formula & method & remark & segregation energy, E_seg, with respect to the most stable bulk site in Mo (negative for attraction) [eV] \\
\hline
grain-boundary diffusion of C in the Σ9 (114)[1-10] symmetric tilt boundary of bcc Mo & r2SCAN meta-GGA & this method missed its lab check & -2.73 \\